First-principles data

Lu2CaO4 in Pnma was studied in DFT-r2SCAN, where its largest longitudinal-mode acousto-optic figure of merit equals 1.17 10⁻¹⁵ s³/kg, its highest value of the Brillouin figure n⁷p²/(ρv) equals 40.3 10⁻⁹ m² s/kg, its pressure dependence of the mean index of refraction d⟨n⟩/dP equals 2.91 10⁻³ per GPa and its maximum stress-optic coefficient equals 1.96 per TPa.
YScB2O6 in R-3 was studied in r2SCAN+rVV10, where its largest longitudinal-mode acousto-optic figure of merit equals 0.47 10⁻¹⁵ s³/kg, its highest value of the Brillouin figure n⁷p²/(ρv) equals 43.8 10⁻⁹ m² s/kg, its pressure dependence of the mean index of refraction d⟨n⟩/dP equals 0.90 10⁻³ per GPa and its maximum stress-optic coefficient equals 5.98 per TPa.